We ran HSE06 hybrid DFT on trigonal germanium disulfide in P-3m1, No. 164 and found that its calculated least direct gap is 2.02 eV.
We ran r2SCAN meta-GGA on LiMnC in P4/nmm and found that its energy of formation is 0.00 eV/atom.